Calculated properties

Compound  Space group  Method  Result
HfMoAl intermetallic  Pnma, #62  r²SCAN  ρλ product along the least favorable axis 28.9 ×10⁻¹⁶ Ω m²
NaInW2O8  P2/c  r²SCAN  electron occupation of the 5s subshell per indium atom 0.5; centre of gravity of the occupied In 5s states with respect to the top of the valence band -5.04 eV; electron occupation of the 5p subshell per indium atom 0.7; centre of gravity of the occupied In 5p states with respect to the top of the valence band -3.50 eV; electron occupation of the 5d subshell per tungsten atom 3.0; centre of gravity of the occupied W 5d states with respect to the top of the valence band -3.82 eV
PbCu(CO3)2  P-1, #2  r²SCAN  hole mass m_h at 13° off the b-axis 2.4 m₀; effective mass of holes at an angle of 22° to [10−1] 3.5 m₀; effective mass of holes at an angle of 13° to [1−11] 10 m₀
vanadium ruthenium silicide V12RuSi3  Pmmm, #47  r²SCAN  volume 12.9 Å^3/atom